First-principles data

[DFT-r2SCAN] Mo2W2Ta (No. 166), (0001) facet: γ_surf = 3.58 J/m^2
[DFT-r2SCAN] GaFe3Mn (No. 11), (12-3) facet: γ_surf = 2.00 J/m^2
[DFT-r2SCAN] Zn2NiBa3 (No. 63), (021) facet, spin-restricted: γ_surf = 0.39 J/m^2
[DFT-r2SCAN] BaAs (No. 189), (10-12) facet (remark: may be polar): γ_surf = 0.61 J/m^2
[r2SCAN+rVV10] CdMgBa3Sb2Te2 (No. 160), (10-17) facet: γ_surf = 0.41 J/m^2
[DFT-r2SCAN] Ga6PtK (No. 123), (102) facet: γ_surf = 0.78 J/m^2
[DFT-r2SCAN] NaBiCd4O10B2 (No. 62), (111) facet (remark: may be polar): γ_surf = 0.93 J/m^2
[DFT-r2SCAN] Sr2AlSi2O6N (P-421m), (201) surface: γ_surf = 1.30 J/m^2
[DFT-r2SCAN] Th4Ge3 (No. 220), (332) facet: γ_surf = 1.38 J/m^2
[r2SCAN+U+rVV10] Na3CuN4O12 (No. 148), (0001) facet, same orientation, cut at a different position (remark: may be polar): γ_surf = 0.82 J/m^2
[DFT-r2SCAN] Al2ZnSiN4 (No. 26), (100) facet: γ_surf = 2.36 J/m^2
[r2SCAN+rVV10] AgCdZnTe3 (C2/m), (101) surface: γ_surf = 0.26 J/m^2
[DFT-r2SCAN] SnAlAgSe4 (No. 82), (110) facet: γ_surf = 0.49 J/m^2
[DFT-PBEsol] IrNiCa (No. 74), (011) facet, spin-restricted: γ_surf = 1.79 J/m^2
[DFT-PBEsol] TaZr2LiC2O2 (No. 166), (0001) facet: γ_surf = 0.74 J/m^2
[r2SCAN+rVV10] W4VMnSe12 (No. 1), (001) facet: γ_surf = 0.18 J/m^2